* amorphous SiOCN with 11 at.% H (Si40O40N18C10H14 model), reaction Si-O + CH3OH → Si-OCH3 + H-O of one molecule with one Si-O bond, lowest found in a search over such bonds: rev-vdW-DF2 on r2SCAN+rVV10 geometries (remark: the same calculation in r2SCAN+rVV10 missed its lab check on reaction energies; the glass is a bond-switching model) reaction energy (from the free gas and the empty glass, negative if favourable) -0.58 eV
* the reaction CH3C(N)NCH2O* + O* → CH3C(N)NCHO* + OH* on Cu(111): optB88-vdW//rev-vdW-DF2 (remark: the same calculation in rev-vdW-DF2 missed its lab check) activation barrier from the separately adsorbed reactants 0.90 eV
* NbSi2 (space group P6222), self-supporting film (orientation (10-10), thickness 0.79 nm), 11 atomic layers, both faces Si-terminated and cut 0.66 Å above the next Si layer, 300 K, current along [0001]: PBEsol on rescaled r2SCAN geometries (remark: not checked against measurements) ballistic conductance per width 3.97 G₀/nm, ballistic conductance per cross-sectional area 0.393 ×10¹⁵ S/m², ratio to the bulk's ballistic conductance per area 1.12, ratio to the bulk's conductivity (at the same constant relaxation time) 0.519
* 4H-SiC (space group P63mc), complex formed by a S substitutional on C and a Si vacancy, 4H polytype, charge -1, spin 1/2, on the hexagonal site of C and the quasi-cubic site of Si, about C1 symmetry, nucleus: C with 3 Si at 1.84 to 1.85 Å, with the most spin: r2SCAN on HSE06 geometries net spin on the atom (in its Voronoi cell) 0.697 electrons
* short-circuited capacitor of tetragonal P4mm PbTiO3 (001) between a SrO-terminated SrRuO3(001) bottom electrode and a SrO-terminated SrMoO3(001) top electrode, 17 cation planes thick, ending in TiO2, cubic perovskite SrRuO3 and cubic perovskite SrMoO3 strained to fit the film, abrupt single-domain model, polarized away from the top interface, reached by spontaneous reversal from the opposite polarity, planes counted from the interface that the polarization points away from: r2SCAN+rVV10 (remark: not checked against measurements) mean cation Bader charge in cation plane 7 2.30 e, mean cation Bader charge in cation plane 8 1.43 e, mean cation Bader charge in cation plane 9 2.30 e, mean cation Bader charge in cation plane 10 1.43 e, mean cation Bader charge in cation plane 11 2.31 e, mean cation Bader charge in cation plane 12 1.43 e
* beta-Ga2O3 (space group C2/m), Li on Ga's site next to Sn on Ga's site, charge -1, on the Ga site with 6 O at 1.94 to 2.07 Å, atom: Li with 6 O at 1.98 to 2.32 Å, part of the defect: HSE06 ΔSCF on r2SCAN geometries (remark: such values missed their lab check, which had only other elements) core-level Li 1s binding-energy shift (relative to Li on Ga's site at charge -2) 0.43 eV
* wurtzite AlN (space group P63mc), complex formed by a Mg substitutional on Al and a N vacancy, charge -1, spin 1/2, about Cs symmetry, nucleus: N with 3 Al at 1.85 Å and 1 Mg at 2.07 Å, 4.87 Å from the atom with the most spin: HSE06 principal ¹⁴N hyperfine value (smallest in size) 3.26 MHz, principal ¹⁴N hyperfine value (middle in size) 3.31 MHz, principal ¹⁴N hyperfine value (largest in size) 4.25 MHz, core-polarization part of the isotropic ¹⁴N hyperfine coupling -0.16 MHz
* amorphous indium gallium zinc oxide with an atomic ratio of In:Ga:Zn = 3:2:1, In atom (bonded to 5 O; to 6 O without the defect; 3.41 Å from the defect) at interstitial H (charge -1; as a hydroxyl; nearest metals Ga at 2.4 Å, In at 2.7 Å, Ga at 2.8 Å, Ga at 3.0 Å and Ga at 3.0 Å): r²SCAN (remark: not checked against measurements; a learned potential made the glass; metals trap two of the electrons, and in HSE06 such forms are almost never as stable as charge +1; without the cell's charged background, about 0.2 eV higher per unit of positive charge; with the core hole its sign may differ) initial-state In 1s binding-energy shift (relative to its element's mean in the defect-free film) -0.10 eV, initial-state In 1s binding-energy shift (relative to the same atom without the defect) -0.07 eV
* amorphous indium gallium zinc oxide with an atomic ratio of In:Ga:Zn = 1:1:2, In atom (bonded to 5 O; 3.76 Å from the defect) at an O vacancy (charge +2; the missing O was bonded to 1 In, 1 Ga and 1 Zn; nearest metals In at 2.2 Å, Ga at 2.3 Å, Zn at 2.4 Å, Zn at 3.2 Å and Zn at 3.3 Å): r²SCAN (remark: such values missed their lab check, which had only other elements; a learned potential made the glass) quadrupole coupling C_Q of ¹¹⁵In 191 MHz, field-gradient asymmetry η 0.64
* Cl/ZrN(100) with 7.2 Cl atoms nm⁻² adsorbed on the originally clean surface, reaction HCl(g) → Cl(surface) + 1/2 H2(g), 0.84 nm² cell: rev-vdW-DF2//r2SCAN+rVV10 (remark: not checked against measurements) mean reaction energy (from zero up to this coverage) -1.88 eV
* TaN (space group P-6m2), Be diffusion via vacancies, on N's site, paired with a vacancy of N: r²SCAN Bader charge of Be (in the lowest state) 1.06 e, magnetic moment of Be (in the lowest state) 0.05 μB, relaxation volume (in the lowest state) 5.5 Å³, shortest Be-Ta distance (in the lowest state) 2.24 Å
* fluorinated anatase TiO2(101) at 10.3 F/nm², reaction Ti* + 4 F* + 4 HCOOH(g) → Ti vacancy + Ti(HCOO)4(g) + 4 HF(g) at a top Ti atom (originally bonded to 4 O and 2 F), 1.16 nm² cell: rev-vdW-DF2//r2SCAN+rVV10 (remark: r2SCAN+rVV10 missed its lab check on which materials etch) overall reaction energy per atom removed 4.61 eV
* reaction Ir(Me-amd)(CO)2* + O* → Ir(CO)2* + CH3NC(CH3)(O)NCH3* on Ir(111) precovered with 7.4 O per nm², 1.61 nm² cell, Me-amd: N,N'-dimethylacetamidinate: rev-vdW-DF2 (remark: this method missed its lab check on clean surfaces' barriers; the barrier may be too high, as the path starts above the reactants' lowest state; a lower path may have been missed; only an estimate, as no saddle converged) activation barrier from the separately adsorbed reactants 2.22 eV
* HF/H3O⁺-mediated Hf–O bond cleavage in Hf(OH)3–OZr(OH)3 in water, a cluster model of doped or mixed HfO2, 3 further explicit waters, etchant at 1 mol/L, its parts already together, an alternative to the lowest path found, a path on which the metal first binds the new group: PBE0-D3(BJ)/SMD//B3LYP-D4 (remark: this method missed its lab check; the metal has fewer neighbors than in many solids, so may react far more easily than its film; the metal may hold too few waters; ωB97M-V's barriers on metals are below measured ones; forms with a further bridge, which can be much lower, were left out) Gibbs energy barrier at 25 °C (largest rise from the reactants or any minimum reached first) 54.2 kJ/mol
* wet acid-etch step in which aqueous H3O⁺ hydrolyses the Si-O bond of SiH(CH3)2-OSiH3 (silylated oxide or low-k film cluster model), 3 further explicit waters, etchant at 1 mol/L, associative path: ωB97M-V/C-PCM//B3LYP-D4 (remark: this method missed its lab check; probably too high, as the hydronium must stay beside the bond) Gibbs energy of the reactant complex relative to the separated reactants (25 °C) 46.0 kJ/mol, Gibbs energy of the intermediate relative to the separated reactants (adduct, 25 °C) 81.3 kJ/mol, Gibbs energy of the product complex relative to the separated reactants (25 °C) 57.1 kJ/mol
* CH2CH(CH2)NC(CH3)NC(CH2)CH2* on Al-terminated NiAl(100): r2SCAN+rVV10//rev-vdW-DF2 (remark: the same calculation in rev-vdW-DF2 missed its lab check) formation energy (against CH4(g), NH3(g) and H2(g)) 5.28 eV
* the gas-phase ligand exchange WCl6 + SiH3N(CH3)2 → W(N(CH3)2)Cl5 + SiH3Cl: ωB97X-D3(BJ) reaction entropy at 298 K and 1 bar 1.8 J/(mol K)
* AlH2(acac) adsorbed on Al/Cu-terminated η2-CuAl(001) (axes b < c < a), acac: acetylacetonate: rev-vdW-DF2 (remark: this method missed its lab check) adsorption energy (negative if bound) -2.71 eV, formation energy (against Al(s), CH4(g), H2O(g) and H2(g)) 1.52 eV
* RuOF4 on B-precovered Ru(0001) (23.6 B/nm²), 1.02 nm² cell: optB88-vdW//rev-vdW-DF2 (remark: the same calculation in rev-vdW-DF2 missed its lab check on clean surfaces; it may split as it lands; the layer has a lower arrangement that the search missed; the search may have missed a lower arrangement of the layer; it binds differently on the clean surface) change in adsorption energy from the clean surface (positive if weaker) -0.19 eV
* RuAl (space group Pm-3m), antisite mixing between the sublattices, long-range order parameter 0.91, where 1 is ordered and 0 random, begun with parallel moments: PBEsol root-mean-square displacement of the atoms from their lattice sites 0.08 Å, largest principal strain against the perfect crystal at equal volume (in any cell, uncertain by up to 2 points) 0.3 %
* amorphous indium gallium zinc oxide with an atomic ratio of In:Ga:Zn = 2:1:1, O atom (bonded to 1 In, 2 Ga and 1 Zn; to 2 In and 2 Ga without the defect; 2.81 Å from the defect) at two interstitial H from a split H2 (charge 0; as one H on metal and a hydroxyl; the metals nearest to either H are In at 1.7 Å, Zn at 2.5 Å, Ga at 2.6 Å, In at 2.6 Å and Ga at 3.0 Å): r²SCAN (remark: not checked against measurements; a learned potential made the glass; the structure isn't a minimum in HSE06; with the core hole its sign may differ) initial-state O 1s binding-energy shift (relative to its element's mean in the defect-free film) -0.17 eV, initial-state O 1s binding-energy shift (relative to the same atom without the defect) -0.51 eV
* amorphous HfO2 surface at a coverage of 6.7 OH per nm², surface O atom (bonded to 3 Hf; 3.9 Å below the adsorbate-free surface's top heavy atom) beside intact adsorbed NbCl5, coverage 0.84 per nm²: r2SCAN on r2SCAN+rVV10 geometries (remark: one small patch, and a learned potential made the glass; a bond of the surface opens) Bader charge of O (ground state) -1.27 e, Bader charge of O (with the core hole, counting its charge) -0.78 e
* Te-doped InGaZnO4 (R3m, 11.1% of Ga sites substituted, 1.4×10²¹ cm⁻³), crystal with Ga and Zn in separate layers, periodic array of neutral dopants, at the undoped r2SCAN lattice, site symmetry m, no spin-orbit coupling: TASK on r2SCAN geometries (remark: not checked against measurements; another form is close in energy, and other methods may prefer it) theoretical mean energy of the second-lowest majority-spin impurity band in the gap (above the valence band edge) 1.72 eV, theoretical bottom of the second-lowest majority-spin impurity band in the gap (above the valence band edge) 1.67 eV, theoretical top of the second-lowest majority-spin impurity band in the gap (above the valence band edge) 1.76 eV, filling of the second-lowest majority-spin impurity band in the gap 100 %, share on Te of the second-lowest majority-spin impurity band in the gap 51 %, share on Te's neighbors of the second-lowest majority-spin impurity band in the gap 32 %
* α-cristobalite SiO2(101) surface with 4.9 single silanol groups per nm², C atom (in C7H9MgO3; bonded to H, O and 2 C) of the adsorbed product of the step O-Mg(EtCp)* + O3 → O-Mg(EtCpO3)* (earlier: Mg(EtCp)2 binds at O-H and loses EtCp as EtCpH), coverage 0.61 per nm²: HSE06 ΔSCF on r2SCAN+rVV10 geometries (remark: not checked against measurements; the product may have lower forms) core-level C 1s binding-energy shift (relative to C bonded to H, 2 C and Mg in gaseous Mg(EtCp)2, C-C 1.42 Å, C-Mg 2.32 Å) 1.68 eV